When an intermediate of the gas-phase ligand exchange MoO2Cl2 + BH3 → MoH(O)2Cl + BH2Cl (singlet, whose only reacting bonds are the old Mo-Cl and the new Mo-H, off the path) is calculated with ωB97M-V//ωB97X-D3(BJ) (remark: not checked against measurements), the ΔH(298 K) relative to separated reactants is -78.2 kJ mol⁻¹. We ran PW6B95-D3(BJ)//ωB97X-D3(BJ) on the gas-phase AlH(CH$_3$)$_2$ + SiH$_2$Cl$_2$ ligand-exchange product complex before dissociation into AlH(CH$_3$)Cl and SiH$_2$ClCH$_3$ (multiplicity = 1) (remark: not checked against measurements) and found that its ΔH(298 K) relative to separated reactants is -125.8 kJ mol⁻¹. We ran ωB97M-V//ωB97X-D3(BJ) on the reactant complex of the gas-phase abstraction Ni(tmeda)Cl2 + OH → Ni(CH3N(CH3)CH2CHN(CH3)CH3)Cl2 + H2O (doublet; tmeda: tetramethylethylenediamine) (remark: not checked against measurements; spin-contaminated) and found that its ΔH(298 K) relative to separated reactants is -94.2 kJ mol⁻¹. When the product complex of the gas-phase ligand exchange MoO2F2 + AlCl3 → MoO2ClF + AlCl2F (singlet) is calculated with r2SCAN-D4//ωB97X-D3(BJ) (remark: not checked against measurements), the ΔH(298 K) relative to separated reactants is -137.9 kJ mol⁻¹. We ran PBE0-D3(BJ)//ωB97X-D3(BJ) on the gas-phase Al(CH$_3$)$_2$Cl + Al(C$_2$H$_5$)$_3$ ligand-exchange product complex before dissociation into Al(C$_2$H$_5$)(CH$_3$)$_2$ and Al(C$_2$H$_5$)$_2$Cl (multiplicity = 1) (remark: not checked against measurements) and found that its ΔH(298 K) relative to separated reactants is -111.8 kJ mol⁻¹. When the reactant complex (RC) for the ligand-exchange reaction ScBr$_3$ + Al(CH$_3$)$_3$ → Sc(CH$_3$)Br$_2$ + Al(CH$_3$)$_2$Br in the gas phase (multiplicity = 1) is calculated with ωB97M-V//ωB97X-D3(BJ) (remark: not checked against measurements), the ΔH(298 K) relative to separated reactants is -81.6 kJ mol⁻¹. We ran PBE0-D3(BJ)//ωB97X-D3(BJ) on the reactant complex of the gas-phase oxidative addition MoCl4 + NH3 → MoH(NH2)Cl4 (triplet) (remark: not checked against measurements) and found that its ΔH(298 K) relative to separated reactants is -105.9 kJ mol⁻¹. When the initial complex formed between Ru(C$_6$H$_6$) and SiH$_2$Cl$_2$ in the gas phase before the oxidative-addition step that yields RuH(SiHCl$_2$)(C$_6$H$_6$) (triplet electronic state) is calculated with r2SCAN-D4//ωB97X-D3(BJ) (ωB97X-V for some structures) (remark: not checked against measurements), the ΔH(298 K) relative to separated reactants is -13.5 kJ mol⁻¹. We ran PW6B95-D3(BJ)//ωB97X-D3(BJ) on an intermediate in the gas-phase ligand metathesis Al(CH$_3$)$_2$Cl + AlI$_3$ → Al(CH$_3$)ClI + Al(CH$_3$)I$_2$ (S = 0, new bonds formed and old bonds not yet broken) (remark: not checked against measurements) and found that its ΔH(298 K) relative to separated reactants is -93.1 kJ mol⁻¹. We ran PBE0-D3(BJ)//ωB97X-D3(BJ) on the reactant complex of the gas-phase oxidative addition Ir(EtCp) + HI → IrH(EtCp)I (triplet electronic state) (remark: not checked against measurements; strong spin-orbit coupling is left out) and found that its ΔH(298 K) relative to separated reactants is -127.6 kJ mol⁻¹. When the product complex for Si(CH$_3$)$_3$(OCH$_3$) + HOSiH$_2$OSiH$_2$OH → Si(CH$_3$)$_3$(OSiH$_2$OSiH$_2$OH) + CH$_3$OH in the gas phase (singlet; second reactant: a molecular model of a pair of neighbouring silanols; surface modeled: silica) is calculated with PW6B95-D3(BJ)//ωB97X-D3(BJ) (remark: not checked against measurements), the ΔH(298 K) relative to separated reactants is -66.4 kJ mol⁻¹. When the pre-reactive complex for gas-phase ligand exchange between AlCl₃ and Si₂H₆ to form AlHCl₂ and SiH₃SiH₂Cl (spin multiplicity 1) is calculated with ωB97M-V//ωB97X-D3(BJ) (remark: not checked against measurements), the ΔH(298 K) relative to separated reactants is -31.3 kJ mol⁻¹. When the reactant complex of the gas-phase protolysis AlF3 + CH3CH(CH3)OH → Al(CH3CH(CH3)O)F2 + HF (singlet) is calculated with PBE0-D3(BJ)//ωB97X-D3(BJ) (remark: not checked against measurements), the ΔH(298 K) relative to separated reactants is -151.1 kJ mol⁻¹. When the reactant complex of the gas-phase ligand exchange TaI5 + SiH3N(CH3)2 → Ta(N(CH3)2)I4 + SiH3I (singlet) is calculated with PBE0-D3(BJ)//ωB97X-D3(BJ) (remark: not checked against measurements), the ΔH(298 K) relative to separated reactants is -51.4 kJ mol⁻¹. When the reactant complex of the gas-phase ligand exchange WH2Cp2 + Al(CH3)2Cl → WHCp2Cl + AlH(CH3)2 (multiplicity = 1) is calculated with r2SCAN-D4//ωB97X-D3(BJ) (remark: not checked against measurements), the ΔH(298 K) relative to separated reactants is -83.7 kJ mol⁻¹. We ran PW6B95-D3(BJ)//ωB97X-D3(BJ) on the pre-reactive complex in the gas-phase insertion reaction of RhCl₃ with SiCl₂ to give Rh(SiCl₃)Cl₂ (spin multiplicity 1) (remark: not checked against measurements; a ground state's spin is unsure) and found that its ΔH(298 K) relative to separated reactants is -137.1 kJ mol⁻¹. When the reactant complex of the gas-phase oxidative addition Rh(C2H4)Cp + H2O → RhH(C2H4)Cp(OH) (multiplicity = 1) is calculated with ωB97M-V//ωB97X-D3(BJ) (remark: not checked against measurements), the ΔH(298 K) relative to separated reactants is -61.5 kJ mol⁻¹. We ran PBE0-D3(BJ)//ωB97X-D3(BJ) on the product complex of the gas-phase protolysis ScCp3 + HCl → ScCp2Cl + CpH (multiplicity = 1) (remark: not checked against measurements) and found that its ΔH(298 K) relative to separated reactants is -137.7 kJ mol⁻¹. When the product complex of the gas-phase protolysis IrF6 + HN(CH3)2 → Ir(N(CH3)2)F5 + HF (quartet PES) is calculated with PW6B95-D3(BJ)//ωB97X-D3(BJ) (remark: not checked against measurements; strong spin-orbit coupling is left out), the ΔH(298 K) relative to separated reactants is -191.8 kJ mol⁻¹. When an intermediate in the gas-phase ligand metathesis ZrCl$_4$ + AlI$_3$ → ZrCl$_3$I + AlClI$_2$ (S = 0, new bonds formed and old bonds not yet broken) is calculated with PBE0-D3(BJ)//ωB97X-D3(BJ) (remark: not checked against measurements), the ΔH(298 K) relative to separated reactants is -75.3 kJ mol⁻¹. We ran ωB97M-V//ωB97X-D3(BJ) on the prereactive complex (MoOCl$_4$ + Si(OOH)(OSiH$_3$)$_3$ → MoO(OOSi(OSiH$_3$)$_3$)Cl$_3$ + HCl, gas phase) (singlet; second reactant: a molecular model of a hydroperoxide; surface modeled: silica) (remark: not checked against measurements) and found that its ΔH(298 K) relative to separated reactants is -58.2 kJ mol⁻¹. We ran r2SCAN-D4//ωB97X-D3(BJ) on the reactant complex of the gas-phase oxidative addition Rh(acac)(CO) + H2O → RhH(acac)(OH)(CO) (singlet; acac: acetylacetonate) (remark: not checked against measurements) and found that its ΔH(298 K) relative to separated reactants is -106.1 kJ mol⁻¹. When the reactant complex (RC) for the ligand-exchange reaction SiH(CH$_3$)$_3$ + Al(CH$_3$)$_3$ → Si(CH$_3$)$_4$ + AlH(CH$_3$)$_2$ in the gas phase (multiplicity = 1) is calculated with PBE0-D3(BJ)//ωB97X-D3(BJ) (remark: not checked against measurements), the ΔH(298 K) relative to separated reactants is -33.4 kJ mol⁻¹. When the product complex for MoOF$_4$ + SiH(OSiH$_3$)$_3$ → MoH(O)F$_3$ + SiF(OSiH$_3$)$_3$ in the gas phase (singlet; second reactant: a molecular model of a hydride; surface modeled: silica) is calculated with PBE0-D3(BJ)//ωB97X-D3(BJ) (remark: not checked against measurements), the ΔH(298 K) relative to separated reactants is -73.7 kJ mol⁻¹. When the reactant complex of the gas-phase abstraction Ir(acac)(CO)2 + CH3 → Ir(CH3C(O)CHC(CH2)O)(CO)2 + CH4 (doublet; acac: acetylacetonate) is calculated with ωB97M-V//ωB97X-D3(BJ) (remark: not checked against measurements), the ΔH(298 K) relative to separated reactants is -4.5 kJ mol⁻¹. We ran PBE0-D3(BJ)//ωB97X-D3(BJ) on the reactant complex of the gas-phase ligand exchange Ru(CH3)Cp(CO)2 + AlH3 → RuHCp(CO)2 + AlH2(CH3) (multiplicity = 1) (remark: not checked against measurements) and found that its ΔH(298 K) relative to separated reactants is -28.9 kJ mol⁻¹. When an intermediate in the gas-phase ligand metathesis Ga(CH$_3$)$_3$ + AlH$_3$ → GaH(CH$_3$)$_2$ + AlH$_2$(CH$_3$) (S = 0, new bonds formed and old bonds not yet broken) is calculated with ωB97M-V//ωB97X-D3(BJ) (remark: not checked against measurements), the ΔH(298 K) relative to separated reactants is -97.8 kJ mol⁻¹. We ran PBE0-D3(BJ)//ωB97X-D3(BJ) on an intermediate of the gas-phase silylation Pt(acac)2 + SiH4 → Pt(SiH3)(acac) + Hacac (singlet, whose only reacting bonds are the old Pt-O and the new Pt-Si; Hacac: acetylacetone (enol), acac: acetylacetonate) (remark: not checked against measurements) and found that its ΔH(298 K) relative to separated reactants is -38.5 kJ mol⁻¹. We ran PBE0-D3(BJ)//ωB97X-D3(BJ) on the reactant complex of the gas-phase reaction HfCp2Cl2 + Si(NH2)3 → HfCp2Cl + SiCl(NH2)3 (doublet; second reactant: a molecular model of a K centre, which is a threefold Si with an unpaired electron; surface modeled: silicon nitride) (remark: not checked against measurements; strong spin-orbit coupling is left out) and found that its ΔH(298 K) relative to separated reactants is -27.6 kJ mol⁻¹. When the reactant complex of the gas-phase insertion CuCl + SiCl2 → Cu(SiCl3) (singlet) is calculated with ωB97M-V//ωB97X-D3(BJ) (remark: not checked against measurements), the ΔH(298 K) relative to separated reactants is -140.0 kJ mol⁻¹. When the gas-phase Ti(CH$_3$)Cl$_3$ + AlH$_3$ ligand-exchange product complex before dissociation into TiHCl$_3$ and AlH$_2$(CH$_3$) (multiplicity = 1) is calculated with ωB97M-V//ωB97X-D3(BJ) (remark: not checked against measurements), the ΔH(298 K) relative to separated reactants is -97.0 kJ mol⁻¹. When the complex between the products InCl$_2$I and HCl of the gas-phase InCl$_3$ + HI protolysis (multiplicity = 1) is calculated with PW6B95-D3(BJ)//ωB97X-D3(BJ) (remark: not checked against measurements), the ΔH(298 K) relative to separated reactants is -58.4 kJ mol⁻¹.